DFT results

formula  space group  theory  directionally averaged hole effective mass (harmonic mean) [m₀]
BaSb2B2O7  R32  AM05  1.072